Computed values

Mn2Pt9Ga in P4/mmm, No. 123 was studied in r²SCAN, where its calculated band gap equals 0.00 eV.
K2AcBiS4 in P2/m was studied in HSE, where its calculated band gap equals 2.69 eV.
K2CeMnO4 in P2/m, No. 10 was studied in HSE, where its calculated band gap equals 2.93 eV.
AmSb5O12 in R-3m was studied in HSE, where its calculated band gap equals 3.32 eV.